[r²SCAN + SOC + Boltzmann transport with a constant mean free path] Ta2CrB2 (P4/mbm), r2SCAN structure (remark: not checked against measurements): transverse orbital magnetoresistance Δρ/ρ (averaged over three axes, with field times mean free path at 100 T nm) = 1.9 %, transverse orbital magnetoresistance Δρ/ρ (averaged over three axes, with field times mean free path at 1000 T nm) = 74 %, longitudinal orbital magnetoresistance Δρ/ρ (averaged over three axes, with field times mean free path at 100 T nm) = 0.61 %, longitudinal orbital magnetoresistance Δρ/ρ (averaged over three axes, with field times mean free path at 1000 T nm) = 12 %